First-principles data

r²SCAN gives LAO (space group P$\bar{1}$) an O 2p electron count per atom (filled states) of 5.0 and a VBM-referenced center of mass of the occupied O 2p partial DOS of -1.50 eV.
r²SCAN predicts that InZn$_{2}$Ag$_{7}$Sb$_{2}$ (space group Cmmm) has a calculated SOC-corrected band gap of 0.00 eV.
r²SCAN gives Ba2AuIn3 (space group Cm) an elastic tensor component C$_{46}$ of 6.5 GPa.
r²SCAN predicts that Zn3MnSe4 (space group I-42m) has a bulk modulus B of 62 GPa.